| Crystal | Space group | Functional | Remark | Volume [Å³ per atom] |
|---|---|---|---|---|
| TiTaSiGe | Pm | LDA | - | 15.0 |
| NbTiCrN3 | P3m1 | PBEsol | doubtful | 9.4 |